{"compound": "Mg-doped antipolar orthorhombic Pbca Hf0.5Zr0.5O2 with 3.12% Mg on the cation sites and 1.56% charge-compensating O vacancies on the O sites", "system": "epitaxially strained to the (111) plane of the polar phase at +3% biaxial strain, in its own lowest-energy orientation, single Zr16Hf15MgO63 SQS", "method": "DFT (r2SCAN)", "remark": "not checked against measurements", "calculated bandgap (counting any defect levels) [eV]": 4.2}
{"compound": "P42/nmc Al:ZrO2 (12.5% Al on the cation sublattice, 3.12% compensating V_O on the O sublattice, dopants filling adjacent (010) cation planes in sequence, indexed in the polar-phase cell)", "system": "no applied stress or strain, modeled with a Zr28Al4O62 cell", "method": "r²SCAN+rVV10", "remark": "not checked against measurements", "calculated bandgap (counting any defect levels) [eV]": 4.4}
{"compound": "Y-substituted polar orthorhombic ZrO2 with Y on 6.25% of cation sites and 1.56% of the O sites vacant to compensate it", "system": "epitaxially strained to the (001) plane of the polar phase at -1% biaxial strain, in its own lowest-energy orientation, single Zr30Y2O63 SQS", "method": "DFT-PBEsol", "remark": "not checked against measurements", "calculated bandgap (counting any defect levels) [eV]": 3.4}
{"compound": "wurtzite Al0.67Sc0.33N with Ga on 8.33% of the cation sites", "system": "stress-free, one quasi-random Al28Sc16Ga4N48 cell, lowest unconstrained path found for polarization reversal in 48 formula units", "method": "HSE06 on r²SCAN+rVV10 geometries", "calculated bandgap (at the transition state) [eV]": 4.1}
{"compound": "o-ZrO2 (Pca2₁, polar) with 6.25% of O sites vacant and uncompensated", "system": "free of stress, Zr32O60 per cell, easiest unconstrained route found for 180° polarization switching in 32 formula units", "method": "HSE06 on r²SCAN+rVV10 geometries", "remark": "the saddle is unconfirmed", "calculated bandgap (at the transition state) [eV]": 1.9}
{"compound": "layered hexagonal phase of AlN containing zinc at 4.17% and zirconium at 4.17% of the cation sites, constrained to stay flat", "system": "stress-free, Al44Zn2Zr2N48 SQS supercell, one configuration", "method": "HSE06 on r²SCAN+rVV10 geometries", "remark": "this method missed its lab check", "calculated bandgap (counting any defect levels) [eV]": 4.0}
{"compound": "180° ferroelectric domain wall parallel to (100) in the polar orthorhombic (Pca2_1) phase of HfO2", "system": "with the tetragonal pattern reversed and the polar layers in register, at -3% biaxial strain across the polar axis", "method": "r²SCAN+rVV10", "remark": "not checked against measurements", "calculated bandgap (of a single domain, on the supercell's k-mesh) [eV]": 4.9, "calculated bandgap (with the walls, on the supercell's k-mesh) [eV]": 4.7, "valence-band edge shift with respect to the single domain [eV]": 0.07, "conduction band edge relative to a single domain's [eV]": -0.10}
{"compound": "Nd-substituted polar orthorhombic HfO2 with Nd on 18.8% of cation sites and 4.69% of the O sites vacant to compensate it", "system": "stress-free, Hf26Nd6O61 SQS supercell, one configuration", "method": "hybrid DFT (HSE06)", "remark": "not checked against measurements; the polar phase is strongly distorted; 4f levels left out", "calculated bandgap (counting any defect levels) [eV]": 5.2}
{"compound": "wurtzite Al0.75Sc0.25N with Lu on 2.08% of the cation sites", "system": "stress-free, one quasi-random Al35Sc12LuN48 cell", "method": "HSE06 on r²SCAN+rVV10 geometries", "remark": "this method missed its lab check", "calculated bandgap (counting any defect levels) [eV]": 4.8}
{"compound": "lanthanum–scandium co-doped tetragonal Hf0.5Zr0.5O2 (P42/nmc), on 3.12% and 3.12% of cation sites respectively, with 1.56% of O sites vacant as compensation", "system": "stress-free, Hf15Zr15LaScO63 SQS supercell, one configuration", "method": "HSE06 on r²SCAN+rVV10 geometries", "remark": "not checked against measurements; the tetragonal cell is distorted, and is tetragonal only on average", "calculated bandgap (counting any defect levels) [eV]": 5.7}
{"compound": "Sn-substituted Pca2₁ ZrO2, 25% of cation sites", "system": "stress-free, Zr24Sn8O64 SQS supercell, one configuration", "method": "DFT (r2SCAN)", "remark": "not checked against measurements", "calculated bandgap (counting any defect levels) [eV]": 4.1}
{"compound": "polar orthorhombic (Pca21) HfO2 with Mg on 3.12% of the cation sites and compensating vacancies on 1.56% of the O sites", "system": "(001) film at -1% biaxial strain, one quasi-random Hf31MgO63 cell", "method": "HSE06 on r²SCAN+rVV10 geometries", "remark": "not checked against measurements", "calculated bandgap (counting any defect levels) [eV]": 5.4}